Q: What does DD-PBE0 on HSE06 geometries give for the (Ga$_{\mathrm{Mg}}$ + N$_{\mathrm{O}}$) complex in MgO (magnesium monoxide) (charge -1, spin 1/2, about C4v symmetry, nucleus: Mg with 1 N at 2.08 Å and 5 O at 2.12 to 2.13 Å, 3.98 Å from the atom with the most spin) (remark: this charge is never the stable one; the isotropic part lacks core polarization)?
A: The ²⁵Mg isotropic hyperfine coupling constant is -7.52 MHz and the anisotropic ²⁵Mg hyperfine coupling constant b (A∥ = a + 2b) is -0.34 MHz.

Q: What does PBEsol on HSE06 geometries give for the (Be$_{\mathrm{Al}}$ + Mg$_{\mathrm{Al}}$) complex in AlN (aluminium nitride) (charge 0, spin 1, about C1 symmetry, nucleus: Mg with 4 N at 1.99 to 2.21 Å, part of the defect, 3.8 Å from the atom with the most spin) (remark: the isotropic part lacks core polarization)?
A: The ²⁵Mg isotropic hyperfine coupling constant is 2.10 MHz and the anisotropic ²⁵Mg hyperfine coupling constant b (A∥ = a + 2b) is -0.88 MHz.